First-principles data

formula  system  theory  remark  result
dication [Ni(C4H13N3)(H2O)3]²⁺ in water  octahedral, triplet, ligand bound by 3 amine N; ligand, in any protonation state: diethylenetriamine  ωB97M-V/SMD//B3LYP-D4 with 12 explicit outer waters  -  summed IAO partial charge of the outer waters 0.36 e
added Zn atom in organosilicate glass (SiCOH), methyl-to-silicon ratio 2:3  total charge +1, E_F halfway between the band edges, sample mean over cells with the metal at each cell's lowest-energy site  r2SCAN  not checked against measurements; the glass is a bond-switching model  solution energy relative to bulk Zn 2.50 eV; solution energy with a gas-phase Zn atom as reference 1.03 eV